First-principles data

a mean-field microkinetic model on optB88-vdW//rev-vdW-DF2 (worse than guessing on published processes) run on thermal ALD of CoAl on Al/Co-terminated CoAl(110) from Co(CO)3(NO), then AlH3(N(CH3)3), doses: 10 Pa for 2 s then 100 Pa for 10 s, with 5 s purges (remark: this model missed its lab check; growth from the precursor alone may be false; the model has no sink for the precursor's carbon, so any that stays limits growth; saturation is unsure, as dense layers rebuild the surface; no growth of CoAl, with solid AlN favoured; that may be false, as this functional puts deposition too far uphill; the co-reactant alone keeps depositing its own metal) finished: net growth per cycle (GPC) of Al at 100 °C = 0.00 atoms/nm², net growth per cycle (GPC) of Co at 100 °C = 0.00 atoms/nm²